DFT results

Task: estimate the GGA-PBEsol result for Sn<sub>4</sub>CuInNi<sub>2</sub> (space group P-3m1, no. 164).
Answer: near-Fermi-level density of states (DOS, window half-width ≈ 0.2 eV) 0.420 states/eV per atom, polycrystalline shear modulus in the Voigt-Reuss-Hill approximation 40.28 GPa, E<sub>Hill</sub> 105.0 GPa, elastic stiffness constant C<sub>11</sub> 139.2 GPa, elastic stiffness constant C<sub>12</sub> 70.15 GPa and elastic stiffness constant C<sub>13</sub> 56.54 GPa

Q: What does GGA-PBEsol give for AgPt<sub>2</sub>Fe (space group P4/mmm, no. 123)?
A: The near-Fermi-level density of states (DOS, window half-width ≈ 0.2 eV) is 0.649 states/eV per atom, the mean magnitude of the group velocity on the Fermi surface is 5.201 10⁵ m/s, the spin polarisation near the Fermi level is -31.05 %, the polycrystalline shear modulus in the Voigt-Reuss-Hill approximation is 72.39 GPa, the E<sub>Hill</sub> is 194.1 GPa and the elastic stiffness constant C<sub>11</sub> is 338.9 GPa.

Q: What does HSE12 give for WCo4Rh4 (space group Cm) (-1% biaxial strain in the (100) plane)?
A: The near-Fermi-level density of states (DOS, window half-width ≈ 0.2 eV) is 0.359 states/eV per atom, the spin polarisation near the Fermi level is -34.08 % and the maximum local spin moment is 2.304 μ_B.

Q: What does optB86b-vdW give for Ir<sub>2</sub>PuSi<sub>2</sub> (space group P4/nmm, no. 129) (+2.25% uniaxial strain along [110]) (remark: not the ground state)?
A: The near-Fermi-level density of states (DOS, window half-width ≈ 0.2 eV) is 1.968 states/eV per atom, the spin polarisation near the Fermi level is 75.84 % and the maximum local spin moment is 4.898 μ_B.